Sr$_2$P$_4$O$_{12}$·6H$_2$O (P$\bar{1}$, No. 2), (100)-oriented surface, OH$_2$ (out of PO$_3$H$_2$) termination above Sr, O, 2 O, PO$_2$ (out of PO$_3$H$_2$) and H; DFT-r2SCAN; surface energy σ: 0.39 J m-2
Ni$_5$Ge (C2/m, No. 12), (100)-oriented surface, a half-occupied layer of NiGe termination above 2 Ni; DFT-r2SCAN; surface energy σ: 2.14 J m-2
yttrium oxysulfate (C2/c, No. 15), (001)-oriented surface, Y termination above O; DFT-r2SCAN; surface energy σ: 1.01 J m-2
barium iridate (C2/c, No. 15), (001)-oriented surface, a half-occupied layer of Ir termination above O; DFT-r2SCAN; surface energy σ: 1.00 J m-2
HgCdTe$_2$ (Cm, No. 8), (010)-oriented surface, HgCdTe$_2$ termination above HgCdTe$_2$; r²SCAN+rVV10; surface energy σ: 0.28 J m-2
Y$_6$FeSb$_2$ (P$\bar{6}$2m, No. 189), (10$\bar{1}$0)-oriented surface, Y termination above Sb and Y; r²SCAN+rVV10; surface energy σ: 1.03 J m-2
Ca3MnFe2O8 (P21), (100) surface, ending in half a plane of O over O; r²SCAN+U; surface energy σ: 1.31 J m-2
BaZn(CN$_2$)$_2$ (Pbca, No. 61), (010)-oriented surface, N termination above Ba; DFT-r2SCAN; surface energy σ: 0.62 J m-2
trigonal lanthanum fluoride, (10$\bar{1}$0)-oriented surface, F termination above LaF, F and F; DFT-r2SCAN; surface energy σ: 0.79 J m-2
LaPdSn2 (Cmcm), (131) surface, ending in Pd over Sn; DFT-r2SCAN; surface energy σ: 0.77 J m-2
Ca$_2$Pt$_6$B (Fm$\bar{3}$m, No. 225), (100)-oriented surface, a half-occupied layer of Ca$_2$Pt$_2$ termination above Pt$_4$B; DFT-r2SCAN; surface energy σ: 1.88 J m-2
c-zirconia, (111)-oriented surface, O termination above Zr; DFT-r2SCAN; surface energy σ: 1.06 J m-2; vs experimental value: ZrO2 (monoclinic, P21/c): mean surface energy 2.9 J/m² (surface enthalpy, hydrated surface, averaged over facets, calorimetry on nanoparticles)